Relaxed structures from a DFT study of Sc at the coincidence interface of Mo(110) with Al-terminated α-Al2O3(0001)

They can include metastable forms and reference structures, such as a clean host or a free molecule. Learned potentials proposed many of the starting structures, and made any amorphous part.

A periodic cell (Al32Mo69O48Sc), relaxed in r2SCAN with the first 27 atoms held:
150
Lattice="6.3667 5.1451 0 -5.4572 7.7176 0 0.1768 0.0924 24.0714" pbc="T T T"
O 5.239 6.445 20.442
O 1.099 3.025 20.467
O 3.167 4.872 20.519
O 0.704 5.77 20.513
O -1.648 6.896 20.548
O 0.429 8.667 20.546
O -2.083 9.647 20.523
O 0.149 11.355 20.457
O -1.373 4.248 20.568
O 2.981 7.551 20.59
O -4.165 8.044 20.561
O 2.474 10.257 20.609
Al -0.515 2.808 21.089
Al 4.003 3.462 21.083
Al -3.272 6.664 21.111
Al 1.34 7.282 21.09
Mo -1.256 5.036 23.339
Mo 3.264 7.663 23.337
Mo 2.335 2.534 23.378
Mo 1.412 5.126 23.393
Mo -4.881 7.73 23.399
Mo 2.358 10.253 23.37
Mo 4.191 5.142 23.454
Mo -2.11 7.685 23.47
Mo -0.348 10.283 23.501
Mo 0.545 7.733 23.584
Mo -0.367 2.527 23.663
Mo 1.308 1.152 1.513
Mo 3.084 3.735 1.482
Mo -2.377 3.751 1.492
Mo 0.389 3.768 1.543
Mo -3.249 6.31 1.477
Mo -0.542 6.298 1.527
Mo 2.196 6.322 1.498
Mo -1.458 8.907 1.542
Mo 1.312 8.89 1.536
Mo 0.394 11.46 1.488
Mo 4.893 6.289 1.566
Mo -0.535 2.458 3.746
Mo -1.448 5.028 3.746
Mo 1.288 5.025 3.741
Mo 4.013 5.022 3.74
Mo -5.074 7.597 3.749
Mo -2.355 7.598 3.748
Mo 0.379 7.598 3.749
Mo -0.539 10.175 3.746
Mo 2.196 10.176 3.741
Mo 2.191 2.452 3.751
Mo 3.102 7.608 3.759
Mo 1.272 1.167 5.969
Mo -2.353 3.736 5.973
Mo 0.378 3.738 5.974
Mo 3.11 3.749 5.977
Mo -3.264 6.31 5.973
Mo -0.537 6.315 5.967
Mo 2.19 6.316 5.971
Mo 4.912 6.305 5.973
Mo -1.447 8.887 5.971
Mo 1.279 8.89 5.986
Mo 0.376 11.45 5.966
Mo -0.546 2.45 8.204
Mo 2.221 2.45 8.192
Mo -1.432 5.025 8.187
Mo 1.294 5.036 8.184
Mo 4.002 5.02 8.173
Mo -5.128 7.598 8.187
Mo -2.365 7.598 8.187
Mo 0.386 7.623 8.187
Mo 3.118 7.589 8.211
Mo -0.548 10.174 8.199
Mo 2.196 10.171 8.195
Mo -3.249 6.336 10.339
Mo 0.395 11.414 10.342
Mo 1.205 1.081 10.367
Mo 0.501 3.761 10.357
Mo -0.516 6.344 10.38
Mo 2.218 6.292 10.369
Mo 1.241 8.826 10.379
Mo 3.121 3.688 10.472
Mo -2.369 3.803 10.453
Mo 4.89 6.3 10.489
Mo -1.439 8.907 10.485
Mo -1.276 5.079 12.334
Mo 2.149 1.956 12.387
Mo -0.465 2.653 12.366
Al 3.036 7.455 12.789
Sc 2.214 10.251 12.811
Al 1.688 4.62 13.138
Al 6.066 5.205 13.156
Al -0.882 8.487 13.288
O 1.926 8.579 13.766
O 2.326 6.121 13.912
O 4.43 7.599 13.949
O 0.477 1.614 13.968
O 0.029 4.353 13.96
O -2.359 5.574 13.973
O -0.239 7.001 14.022
O -2.587 8.411 14.007
O 1.645 11.732 13.975
O 2.497 3.255 14.051
O 4.611 4.994 14.085
O -0.262 9.964 14.123
Al 4.092 3.509 14.92
Al -3.218 6.872 14.93
Al 1.29 7.306 14.946
Al -0.552 2.882 15.065
Al 1.962 1.818 15.342
Al -0.843 5.663 15.265
Al 3.796 6.187 15.267
Al 0.939 10.117 15.515
O -1.372 4.091 16.144
O 0.751 5.945 16.148
O 2.748 7.518 16.149
O 0.902 3.056 16.203
O 3.197 4.678 16.162
O 5.311 6.639 16.203
O -1.835 6.924 16.203
O -4.069 7.958 16.155
O 0.495 8.501 16.203
O -1.937 9.848 16.203
O 2.561 10.468 16.158
O 0.011 11.436 16.259
Al 3.426 9.068 17.05
Al 1.618 4.593 17.057
Al 6.172 5.253 17.081
Al -1.125 8.437 17.103
Al -0.44 2.841 17.631
Al 4.09 3.49 17.576
Al -3.18 6.687 17.584
Al 1.364 7.333 17.571
O 0.418 1.428 18.349
O 0.216 4.396 18.349
O 4.765 5.035 18.343
O 2.477 3.377 18.361
O -2.342 5.299 18.391
O 2.225 5.956 18.362
O -0.257 7.214 18.382
O 4.296 7.894 18.377
O -2.519 8.23 18.376
O 2.043 8.872 18.375
O -0.513 9.78 18.366
O 1.581 11.721 18.378
Al 1.912 1.761 19.408
Al -0.794 5.644 19.418
Al 3.76 6.283 19.393
Al 1.003 10.107 19.424
Al 1.65 4.523 19.635
Al 6.165 5.147 19.648
Al -1.102 8.385 19.686
Al 3.472 9.05 19.68

A periodic cell (Al32Mo69O48Sc), relaxed in r2SCAN with the first 27 atoms held:
150
Lattice="6.3667 5.1451 0 -5.4572 7.7176 0 0.1768 0.0924 24.0714" pbc="T T T"
O 5.239 6.445 20.442
O 1.099 3.025 20.467
O 3.167 4.872 20.519
O 0.704 5.77 20.513
O -1.648 6.896 20.548
O 0.429 8.667 20.546
O -2.083 9.647 20.523
O 0.149 11.355 20.457
O -1.373 4.248 20.568
O 2.981 7.551 20.59
O -4.165 8.044 20.561
O 2.474 10.257 20.609
Al -0.515 2.808 21.089
Al 4.003 3.462 21.083
Al -3.272 6.664 21.111
Al 1.34 7.282 21.09
Mo -1.256 5.036 23.339
Mo 3.264 7.663 23.337
Mo 2.335 2.534 23.378
Mo 1.412 5.126 23.393
Mo -4.881 7.73 23.399
Mo 2.358 10.253 23.37
Mo 4.191 5.142 23.454
Mo -2.11 7.685 23.47
Mo -0.348 10.283 23.501
Mo 0.545 7.733 23.584
Mo -0.367 2.527 23.663
Mo 1.298 1.141 1.516
Mo -2.386 3.744 1.498
Mo 3.075 3.728 1.481
Mo 0.382 3.758 1.542
Mo -3.258 6.303 1.473
Mo -0.55 6.288 1.525
Mo 2.188 6.314 1.499
Mo -1.467 8.898 1.54
Mo 1.305 8.882 1.538
Mo 0.385 11.447 1.494
Mo 4.884 6.279 1.563
Mo -0.549 2.445 3.748
Mo -1.465 5.008 3.738
Mo 1.275 5.012 3.745
Mo 4.002 5.01 3.744
Mo -5.089 7.583 3.75
Mo -0.553 10.163 3.74
Mo 2.18 2.44 3.753
Mo -2.368 7.579 3.753
Mo 0.361 7.584 3.75
Mo 3.092 7.59 3.752
Mo 2.178 10.156 3.752
Mo 1.248 1.15 5.964
Mo -2.374 3.714 5.986
Mo 0.356 3.714 5.972
Mo 3.094 3.725 5.976
Mo -3.283 6.295 5.967
Mo -0.55 6.288 5.965
Mo 2.171 6.287 5.971
Mo 4.889 6.282 5.981
Mo -1.475 8.866 5.98
Mo 1.266 8.868 5.969
Mo 0.356 11.428 5.976
Mo -0.564 2.423 8.209
Mo 2.181 2.43 8.208
Mo -1.473 4.99 8.168
Mo 1.298 4.997 8.182
Mo 3.983 4.995 8.191
Mo -5.137 7.561 8.195
Mo -2.408 7.584 8.152
Mo 0.351 7.576 8.169
Mo 3.086 7.564 8.23
Mo -0.572 10.144 8.211
Mo 2.151 10.143 8.201
Mo -0.505 6.376 10.188
Mo 1.177 1.039 10.369
Mo 0.377 3.742 10.384
Mo -3.269 6.249 10.396
Mo 2.158 6.244 10.385
Mo 0.342 11.385 10.431
Mo 3.058 3.65 10.473
Mo -2.399 3.749 10.472
Mo 4.859 6.251 10.496
Mo -1.504 8.831 10.459
Mo 1.23 8.841 10.452
Mo -0.482 2.554 12.335
Mo 2.061 1.968 12.398
Mo 2.016 10.254 12.353
Sc -1.125 5.578 12.654
Al 3.018 7.735 12.864
Al 1.783 4.647 13.156
Al 6.086 5.124 13.165
Al -0.939 8.57 13.255
O 0.073 4.351 13.868
O 2.326 6.246 13.858
O -0.224 7.063 13.943
O 1.936 8.807 13.946
O 0.48 1.594 13.989
O 4.448 7.66 13.954
O -2.621 8.391 13.997
O 1.648 11.596 13.967
O 2.512 3.257 14.052
O 4.601 5.013 14.071
O -0.341 9.996 14.082
O -2.269 5.564 14.159
Al 4.103 3.524 14.941
Al -3.234 6.834 14.944
Al -0.517 2.906 15.044
Al 1.278 7.367 14.95
Al 1.968 1.807 15.348
Al 3.808 6.225 15.25
Al 1.043 10.118 15.31
Al -0.88 5.672 15.417
O 3.202 4.708 16.142
O 0.756 5.957 16.123
O -4.077 7.95 16.142
O 0.92 3.07 16.191
O -1.341 4.073 16.186
O 5.322 6.651 16.192
O -1.824 6.973 16.242
O 2.75 7.53 16.158
O 0.495 8.533 16.181
O -1.945 9.861 16.212
O 2.577 10.498 16.208
O 0.04 11.41 16.221
Al 1.638 4.599 17.057
Al 6.166 5.239 17.059
Al -1.105 8.472 17.104
Al 3.418 9.081 17.059
Al -0.442 2.842 17.617
Al 4.112 3.484 17.565
Al -3.184 6.694 17.592
Al 1.371 7.355 17.572
O 0.42 1.432 18.341
O 0.225 4.401 18.343
O 4.767 5.035 18.329
O 2.49 3.389 18.355
O -2.333 5.305 18.399
O 2.224 5.964 18.356
O -0.246 7.221 18.382
O 4.297 7.895 18.382
O -2.517 8.24 18.383
O 2.047 8.878 18.385
O -0.509 9.784 18.373
O 1.579 11.727 18.389
Al 1.913 1.763 19.401
Al -0.79 5.646 19.417
Al 3.763 6.286 19.386
Al 1.006 10.113 19.42
Al 1.652 4.523 19.632
Al 6.167 5.149 19.64
Al -1.103 8.386 19.684
Al 3.475 9.051 19.682

A periodic cell (Al32Mo69O48Sc), relaxed in r2SCAN with the first 27 atoms held:
150
Lattice="6.3667 5.1451 0 -5.4572 7.7176 0 0.1768 0.0924 24.0714" pbc="T T T"
O 5.239 6.445 20.442
O 1.099 3.025 20.467
O 3.167 4.872 20.519
O 0.704 5.77 20.513
O -1.648 6.896 20.548
O 0.429 8.667 20.546
O -2.083 9.647 20.523
O 0.149 11.355 20.457
O -1.373 4.248 20.568
O 2.981 7.551 20.59
O -4.165 8.044 20.561
O 2.474 10.257 20.609
Al -0.515 2.808 21.089
Al 4.003 3.462 21.083
Al -3.272 6.664 21.111
Al 1.34 7.282 21.09
Mo -1.256 5.036 23.339
Mo 3.264 7.663 23.337
Mo 2.335 2.534 23.378
Mo 1.412 5.126 23.393
Mo -4.881 7.73 23.399
Mo 2.358 10.253 23.37
Mo 4.191 5.142 23.454
Mo -2.11 7.685 23.47
Mo -0.348 10.283 23.501
Mo 0.545 7.733 23.584
Mo -0.367 2.527 23.663
Mo 1.309 1.159 1.518
Mo 3.088 3.743 1.483
Mo -2.373 3.758 1.496
Mo 0.393 3.776 1.537
Mo -3.248 6.316 1.473
Mo -0.539 6.305 1.526
Mo 2.199 6.328 1.498
Mo -1.457 8.913 1.539
Mo 1.315 8.896 1.535
Mo 0.395 11.465 1.489
Mo 4.894 6.296 1.566
Mo 2.196 2.467 3.749
Mo -1.448 5.035 3.739
Mo 1.29 5.035 3.743
Mo 4.016 5.036 3.738
Mo -5.068 7.609 3.744
Mo 0.381 7.611 3.75
Mo -0.531 10.191 3.747
Mo 2.198 10.189 3.74
Mo -0.533 2.466 3.753
Mo -2.347 7.609 3.753
Mo 3.103 7.618 3.758
Mo 1.284 1.187 5.962
Mo -2.353 3.766 5.969
Mo 0.381 3.768 5.973
Mo 3.115 3.765 5.985
Mo -3.251 6.336 5.976
Mo -0.515 6.339 5.97
Mo 2.209 6.328 5.971
Mo 4.929 6.329 5.968
Mo -1.442 8.905 5.965
Mo 1.289 8.901 5.982
Mo 0.381 11.467 5.971
Mo -0.553 2.487 8.165
Mo 2.221 2.482 8.176
Mo 4.016 5.028 8.204
Mo -1.437 5.059 8.199
Mo 1.283 5.066 8.211
Mo -5.095 7.624 8.184
Mo -2.321 7.618 8.168
Mo 0.395 7.637 8.167
Mo 3.11 7.607 8.209
Mo -0.506 10.188 8.195
Mo 2.193 10.2 8.2
Mo 1.216 1.175 10.238
Mo -2.375 3.788 10.385
Mo 0.456 3.795 10.399
Mo 3.173 3.778 10.38
Mo 2.213 6.299 10.377
Mo -3.241 6.411 10.401
Mo -0.518 6.39 10.411
Mo -1.43 8.949 10.393
Mo 4.919 6.33 10.488
Mo 1.316 8.929 10.488
Mo 0.417 11.49 10.461
Mo -0.567 2.644 12.339
Mo -1.422 5.066 12.377
Mo 2.293 10.359 12.412
Sc 2.174 1.867 12.618
Al 2.96 7.703 12.864
Al 1.644 4.716 13.141
Al 6.029 5.083 13.146
Al -0.878 8.44 13.303
O 0.444 1.572 13.888
O 0.004 4.363 13.932
O 2.305 6.239 13.877
O 1.893 8.803 13.934
O 2.486 3.316 13.97
O -0.21 6.998 14.029
O 4.397 7.641 13.975
O 1.611 11.583 13.984
O 4.581 5.007 14.083
O -2.307 5.569 14.077
O -2.616 8.341 14.08
O -0.413 9.955 14.091
Al 4.062 3.514 14.927
Al -3.246 6.794 14.972
Al 1.281 7.357 14.984
Al -0.553 2.888 15.05
Al -0.843 5.672 15.298
Al 3.788 6.208 15.253
Al 1.007 10.102 15.285
Al 1.949 1.757 15.417
O 3.186 4.691 16.147
O 0.909 3.047 16.171
O -1.352 4.077 16.174
O 0.759 5.947 16.151
O 5.314 6.633 16.187
O -1.833 6.926 16.241
O 2.748 7.522 16.17
O -4.103 7.924 16.154
O 0.489 8.529 16.195
O -1.968 9.85 16.221
O 2.561 10.482 16.184
O 0.016 11.394 16.216
Al 3.416 9.08 17.048
Al 1.623 4.594 17.058
Al 6.144 5.215 17.062
Al -1.111 8.442 17.098
Al -0.454 2.836 17.618
Al 4.1 3.47 17.561
Al -3.183 6.677 17.598
Al 1.366 7.343 17.58
O 0.413 1.425 18.339
O 0.22 4.388 18.345
O 4.76 5.023 18.331
O 2.48 3.378 18.355
O -2.34 5.294 18.404
O 2.223 5.956 18.366
O -0.252 7.214 18.389
O 4.292 7.887 18.383
O -2.524 8.229 18.379
O 2.044 8.873 18.385
O -0.518 9.774 18.374
O 1.574 11.715 18.387
Al 1.91 1.762 19.399
Al -0.792 5.643 19.415
Al 3.76 6.284 19.387
Al 1.003 10.109 19.416
Al 1.651 4.522 19.631
Al 6.166 5.147 19.64
Al -1.103 8.386 19.681
Al 3.473 9.049 19.678

A periodic cell (Al32Mo70O48Sc), relaxed in r2SCAN with the first 27 atoms held:
151
Lattice="6.3667 5.1451 0 -5.4572 7.7176 0 0.1768 0.0924 24.0714" pbc="T T T"
O 5.239 6.445 20.442
O 1.099 3.025 20.467
O 3.167 4.872 20.519
O 0.704 5.77 20.513
O -1.648 6.896 20.548
O 0.429 8.667 20.546
O -2.083 9.647 20.523
O 0.149 11.355 20.457
O -1.373 4.248 20.568
O 2.981 7.551 20.59
O -4.165 8.044 20.561
O 2.474 10.257 20.609
Al -0.515 2.808 21.089
Al 4.003 3.462 21.083
Al -3.272 6.664 21.111
Al 1.34 7.282 21.09
Mo -1.256 5.036 23.339
Mo 3.264 7.663 23.337
Mo 2.335 2.534 23.378
Mo 1.412 5.126 23.393
Mo -4.881 7.73 23.399
Mo 2.358 10.253 23.37
Mo 4.191 5.142 23.454
Mo -2.11 7.685 23.47
Mo -0.348 10.283 23.501
Mo 0.545 7.733 23.584
Mo -0.367 2.527 23.663
Mo 1.304 1.156 1.51
Mo 3.08 3.74 1.475
Mo -2.38 3.756 1.488
Mo 0.385 3.769 1.536
Mo -3.255 6.313 1.47
Mo -0.547 6.301 1.522
Mo 2.191 6.325 1.495
Mo -1.462 8.909 1.537
Mo 1.309 8.894 1.531
Mo 0.39 11.463 1.485
Mo 4.887 6.291 1.563
Mo -0.547 2.462 3.736
Mo 2.183 2.459 3.743
Mo -1.461 5.03 3.729
Mo 1.276 5.032 3.734
Mo 4.003 5.028 3.731
Mo -5.083 7.601 3.741
Mo -2.361 7.602 3.741
Mo 0.367 7.604 3.743
Mo 3.089 7.613 3.748
Mo -0.546 10.182 3.735
Mo 2.187 10.181 3.735
Mo 1.264 1.175 5.947
Mo -2.37 3.749 5.962
Mo 0.352 3.76 5.957
Mo 3.096 3.756 5.958
Mo -3.268 6.319 5.961
Mo -0.545 6.333 5.957
Mo 2.18 6.321 5.952
Mo 4.896 6.317 5.958
Mo -1.46 8.892 5.961
Mo 1.264 8.892 5.974
Mo 0.369 11.453 5.955
Mo 2.185 2.463 8.141
Mo 3.997 5.034 8.139
Mo -0.568 2.456 8.167
Mo -1.466 5.047 8.188
Mo 1.25 5.063 8.164
Mo -5.117 7.6 8.156
Mo -2.363 7.617 8.187
Mo 0.37 7.62 8.165
Mo 3.075 7.598 8.208
Mo -0.544 10.172 8.187
Mo 2.177 10.167 8.191
Mo 1.174 1.143 10.323
Mo 3.001 3.71 10.278
Mo 0.392 3.775 10.341
Mo 0.457 11.522 10.327
Mo -2.365 3.751 10.378
Mo 2.178 6.297 10.371
Mo -3.229 6.387 10.422
Mo -0.523 6.375 10.409
Mo -1.43 8.916 10.429
Mo 4.86 6.28 10.482
Mo 1.289 8.934 10.501
Mo -0.52 2.644 12.349
Mo 2.052 1.935 12.384
Mo -1.415 5.045 12.369
Mo 2.357 10.348 12.424
Sc -1.059 11.132 12.529
Al 2.951 7.709 12.836
Al 1.618 4.731 13.06
Al 6.288 5.219 13.136
Al -1.003 8.362 13.25
O 2.601 3.381 13.915
O 0.024 4.376 13.943
O 2.324 6.231 13.879
O 0.503 1.635 13.989
O 4.697 4.925 14.012
O -0.219 7.015 14.041
O 4.413 7.615 13.959
O -2.673 8.363 14.026
O 1.891 8.815 13.969
O 1.631 11.568 14.005
O -2.298 5.573 14.077
O -0.452 9.94 14.097
Al -3.234 6.786 14.984
Al 1.282 7.364 14.977
Al -0.54 2.91 15.057
Al 4.057 3.518 15.104
Al 3.794 6.239 15.216
Al -0.828 5.678 15.288
Al 1.046 10.085 15.284
Al 1.933 1.745 15.384
O 3.201 4.735 16.135
O 0.932 3.064 16.172
O -1.344 4.083 16.175
O 0.765 5.96 16.154
O 5.321 6.624 16.166
O -1.827 6.939 16.231
O 2.754 7.532 16.167
O -4.094 7.918 16.161
O 0.486 8.542 16.195
O -1.983 9.852 16.227
O 2.576 10.485 16.198
O 0.027 11.379 16.247
Al 1.633 4.61 17.062
Al 6.156 5.228 17.076
Al -1.108 8.436 17.106
Al 3.427 9.079 17.058
Al -0.442 2.85 17.625
Al -3.182 6.678 17.604
Al 1.371 7.347 17.579
Al 4.127 3.466 17.652
O 0.418 1.432 18.334
O 0.228 4.396 18.345
O 4.766 5.032 18.338
O 2.488 3.388 18.357
O -2.334 5.297 18.404
O 2.23 5.96 18.363
O -0.249 7.216 18.385
O 4.301 7.889 18.379
O -2.521 8.232 18.379
O 2.049 8.874 18.386
O -0.509 9.764 18.387
O 1.574 11.721 18.392
Al 1.908 1.755 19.413
Al -0.79 5.644 19.422
Al 3.758 6.29 19.399
Al 1.012 10.102 19.435
Al 1.65 4.524 19.64
Al 6.167 5.147 19.653
Al -1.103 8.382 19.692
Al 3.475 9.05 19.684

A periodic cell (Al32Mo69O48Sc), relaxed in r2SCAN with the first 27 atoms held:
150
Lattice="6.3667 5.1451 0 -5.4572 7.7176 0 0.1768 0.0924 24.0714" pbc="T T T"
O 5.239 6.445 20.442
O 1.099 3.025 20.467
O 3.167 4.872 20.519
O 0.704 5.77 20.513
O -1.648 6.896 20.548
O 0.429 8.667 20.546
O -2.083 9.647 20.523
O 0.149 11.355 20.457
O -1.373 4.248 20.568
O 2.981 7.551 20.59
O -4.165 8.044 20.561
O 2.474 10.257 20.609
Al -0.515 2.808 21.089
Al 4.003 3.462 21.083
Al -3.272 6.664 21.111
Al 1.34 7.282 21.09
Mo -1.256 5.036 23.339
Mo 3.264 7.663 23.337
Mo 2.335 2.534 23.378
Mo 1.412 5.126 23.393
Mo -4.881 7.73 23.399
Mo 2.358 10.253 23.37
Mo 4.191 5.142 23.454
Mo -2.11 7.685 23.47
Mo -0.348 10.283 23.501
Mo 0.545 7.733 23.584
Mo -0.367 2.527 23.663
Mo 1.315 1.161 1.516
Mo 3.091 3.748 1.483
Mo -2.368 3.766 1.496
Mo 0.398 3.777 1.542
Mo -3.241 6.322 1.478
Mo -0.533 6.312 1.528
Mo 2.205 6.333 1.502
Mo -1.451 8.922 1.543
Mo 1.324 8.899 1.536
Mo 0.402 11.468 1.49
Mo 4.9 6.298 1.569
Mo -0.519 2.478 3.749
Mo -1.435 5.043 3.745
Mo 1.3 5.045 3.744
Mo 4.033 5.041 3.743
Mo -0.518 10.198 3.744
Mo 2.211 10.198 3.749
Mo 2.211 2.479 3.761
Mo -5.057 7.62 3.753
Mo -2.334 7.617 3.758
Mo 0.391 7.62 3.753
Mo 3.117 7.625 3.765
Mo 1.298 1.197 5.961
Mo -2.326 3.778 5.977
Mo 0.396 3.775 5.986
Mo 3.13 3.777 5.977
Mo -3.233 6.344 5.97
Mo 2.23 6.346 5.968
Mo 4.941 6.345 5.979
Mo -0.495 6.351 5.982
Mo -1.426 8.921 5.977
Mo 1.306 8.917 5.989
Mo 0.403 11.483 5.984
Mo -0.504 2.501 8.174
Mo 2.253 2.5 8.191
Mo -1.421 5.081 8.198
Mo 1.325 5.074 8.219
Mo 4.047 5.068 8.202
Mo -5.072 7.62 8.17
Mo 3.132 7.636 8.22
Mo -2.33 7.65 8.177
Mo 0.42 7.654 8.173
Mo -0.494 10.209 8.22
Mo 2.23 10.205 8.219
Mo 1.212 1.181 10.334
Mo -2.25 3.806 10.428
Mo 0.508 3.856 10.382
Mo 4.893 6.249 10.386
Mo -3.219 6.445 10.419
Mo 2.257 6.355 10.373
Mo -0.476 6.461 10.38
Mo -1.395 8.964 10.434
Mo 0.434 11.473 10.43
Mo 3.148 3.709 10.487
Mo 1.386 8.957 10.493
Mo 2.261 1.96 12.355
Mo -1.363 5.267 12.369
Mo 2.454 10.376 12.442
Sc -0.56 2.63 12.505
Al 2.918 7.695 12.883
Al 1.655 4.637 13.148
Al 6.093 5.082 13.188
Al -0.926 8.467 13.299
O -0.031 4.31 13.896
O 2.273 6.197 13.855
O 1.873 8.779 13.945
O 0.461 1.573 13.95
O 2.453 3.26 14.036
O -0.25 6.978 13.984
O 4.369 7.596 13.986
O -2.634 8.362 13.994
O 1.638 11.559 13.975
O 4.592 4.986 14.066
O -2.33 5.551 14.094
O -0.404 9.948 14.093
Al 4.067 3.494 14.928
Al -3.247 6.819 14.97
Al 1.251 7.33 14.971
Al -0.579 2.865 15.09
Al 3.776 6.192 15.244
Al 1.927 1.79 15.321
Al -0.87 5.649 15.307
Al 1.014 10.082 15.275
O 3.179 4.68 16.138
O 0.737 5.924 16.128
O -4.099 7.937 16.14
O 0.885 3.046 16.191
O -1.375 4.071 16.176
O 5.293 6.617 16.198
O -1.839 6.931 16.224
O 2.725 7.502 16.168
O 0.473 8.509 16.187
O -1.986 9.839 16.207
O 2.556 10.478 16.19
O 0.017 11.384 16.211
Al 3.399 9.069 17.05
Al 1.614 4.581 17.052
Al 6.149 5.208 17.055
Al -1.129 8.449 17.089
Al -0.451 2.83 17.637
Al 4.094 3.466 17.553
Al -3.189 6.674 17.592
Al 1.356 7.34 17.576
O 0.411 1.416 18.345
O 0.214 4.388 18.349
O 4.757 5.017 18.329
O 2.476 3.375 18.354
O -2.344 5.293 18.404
O 2.215 5.951 18.36
O -0.259 7.208 18.384
O 4.287 7.883 18.383
O -2.527 8.224 18.379
O 2.037 8.868 18.384
O -0.523 9.771 18.37
O 1.571 11.713 18.385
Al 1.911 1.76 19.397
Al -0.794 5.643 19.414
Al 3.759 6.28 19.384
Al 1 10.109 19.414
Al 1.651 4.522 19.629
Al 6.165 5.148 19.637
Al -1.103 8.384 19.677
Al 3.472 9.049 19.678

A periodic cell (Al32Mo70O48Sc), relaxed in r2SCAN with the first 27 atoms held:
151
Lattice="6.3667 5.1451 0 -5.4572 7.7176 0 0.1768 0.0924 24.0714" pbc="T T T"
O 5.239 6.445 20.442
O 1.099 3.025 20.467
O 3.167 4.872 20.519
O 0.704 5.77 20.513
O -1.648 6.896 20.548
O 0.429 8.667 20.546
O -2.083 9.647 20.523
O 0.149 11.355 20.457
O -1.373 4.248 20.568
O 2.981 7.551 20.59
O -4.165 8.044 20.561
O 2.474 10.257 20.609
Al -0.515 2.808 21.089
Al 4.003 3.462 21.083
Al -3.272 6.664 21.111
Al 1.34 7.282 21.09
Mo -1.256 5.036 23.339
Mo 3.264 7.663 23.337
Mo 2.335 2.534 23.378
Mo 1.412 5.126 23.393
Mo -4.881 7.73 23.399
Mo 2.358 10.253 23.37
Mo 4.191 5.142 23.454
Mo -2.11 7.685 23.47
Mo -0.348 10.283 23.501
Mo 0.545 7.733 23.584
Mo -0.367 2.527 23.663
Mo 1.278 1.105 1.511
Mo -2.408 3.703 1.489
Mo 0.361 3.721 1.541
Mo 3.054 3.69 1.475
Mo -0.573 6.249 1.515
Mo -3.281 6.264 1.467
Mo 2.165 6.276 1.493
Mo 1.283 8.844 1.536
Mo -1.487 8.859 1.535
Mo 0.365 11.415 1.488
Mo 4.863 6.242 1.555
Mo -0.586 2.375 3.738
Mo 2.14 2.37 3.741
Mo -1.502 4.941 3.726
Mo 1.235 4.941 3.734
Mo 3.961 4.941 3.731
Mo -5.127 7.515 3.737
Mo -2.403 7.512 3.74
Mo 0.323 7.514 3.743
Mo 3.048 7.518 3.745
Mo -0.594 10.094 3.732
Mo 2.144 10.093 3.732
Mo -3.338 6.182 5.947
Mo 1.193 1.04 5.951
Mo -2.437 3.605 5.956
Mo 0.294 3.612 5.957
Mo 3.029 3.618 5.969
Mo -0.611 6.182 5.953
Mo 2.112 6.178 5.956
Mo 4.835 6.178 5.956
Mo 1.187 8.748 5.957
Mo -1.541 8.759 5.96
Mo 0.295 11.32 5.954
Mo 0.267 7.429 8.147
Mo 1.153 12.585 8.148
Mo -0.649 2.288 8.178
Mo 2.097 2.298 8.184
Mo -1.531 4.852 8.169
Mo 1.189 4.881 8.194
Mo 3.903 4.857 8.152
Mo -2.448 7.424 8.152
Mo 2.994 7.42 8.185
Mo -0.649 9.996 8.191
Mo 2.073 9.99 8.151
Mo -3.437 6.023 10.225
Mo 1.139 0.918 10.336
Mo 0.287 3.577 10.367
Mo 2.062 6.081 10.367
Mo 1.083 8.611 10.44
Mo 3.846 8.642 10.387
Mo -1.589 8.664 10.404
Mo 0.235 11.262 10.359
Mo 2.974 3.551 10.45
Mo -0.684 6.08 10.462
Mo 4.803 6.089 10.451
Mo -0.555 2.304 12.335
Mo 1.796 9.983 12.332
Mo 2.021 2.095 12.389
Mo -1.589 4.688 12.425
Sc -2.895 7.098 12.512
Al 2.96 7.622 12.822
Al 0.347 12.376 12.841
Al 1.639 4.774 13.134
Al -0.766 8.634 13.231
O 1.794 11.755 13.77
O 2.339 6.278 13.923
O 4.429 7.736 13.94
O 0.558 1.859 14.017
O 2.545 3.417 13.986
O 0.015 4.542 13.96
O -2.205 5.794 14.04
O -2.549 8.518 13.981
O 1.957 8.855 14.034
O -0.232 10.152 14.002
O 4.664 5.084 14.081
O -0.163 7.23 14.095
Al 4.088 3.61 14.941
Al -0.491 3.029 15.031
Al 1.332 7.418 15.023
Al -3.269 6.803 15.094
Al -0.778 5.801 15.24
Al 1.944 1.882 15.319
Al 3.844 6.286 15.263
Al 1.018 10.101 15.399
O -1.345 4.182 16.14
O -4.082 8.016 16.13
O 0.942 3.15 16.214
O 3.235 4.763 16.16
O 0.789 6.033 16.179
O 5.35 6.727 16.189
O 2.786 7.582 16.191
O 0.509 8.588 16.249
O -1.925 9.907 16.159
O 2.577 10.535 16.184
O 0.06 11.451 16.208
O -1.828 6.992 16.257
Al 1.648 4.656 17.066
Al 6.176 5.295 17.053
Al -1.115 8.499 17.104
Al 3.47 9.116 17.064
Al -0.417 2.878 17.61
Al 4.118 3.519 17.567
Al 1.373 7.379 17.604
Al -3.149 6.725 17.661
O 0.429 1.457 18.34
O 4.783 5.06 18.324
O 2.502 3.411 18.355
O 0.233 4.428 18.355
O -2.327 5.32 18.409
O 2.238 5.991 18.375
O -0.251 7.246 18.4
O 4.321 7.926 18.381
O -2.513 8.275 18.386
O 2.062 8.906 18.39
O -0.511 9.814 18.368
O 1.592 11.747 18.384
Al 1.913 1.778 19.408
Al -0.781 5.651 19.424
Al 3.768 6.296 19.392
Al 1.007 10.116 19.426
Al 1.654 4.527 19.637
Al 6.169 5.153 19.642
Al -1.1 8.391 19.692
Al 3.477 9.053 19.688
